Simulation summary

Q: What does GGA-PBEsol give for a slab model of the (010) surface of ScPdAu4 (approximately 9 Å thick, indexed in the unit cell of the ordered structure)?
A: The DOS near E_F (about ±0.2 eV) is 0.506 states/eV per atom.

Task: estimate the HSE result for Pd6AuIn8 (space group R-3).
Answer: DOS near E_F (about ±0.4 eV) 0.314 states/eV per atom

Q: What does SOGGA11 give for a neutral Cr-on-Ca antisite in Ca2CrTaO6 (space group C2/m) (40-atom cell) (remark: not the ground state)?
A: The total magnetization of the cell is 16 μB and the largest atomic spin magnetic moment is 3.555 μB.

Task: estimate the GGA-PBEsol result for a neutral Ru vacancy in Sr3Ru4Sn4 (space group I-42m) (33-atom cell, from the pure elements).
Answer: defect formation energy 0.81 eV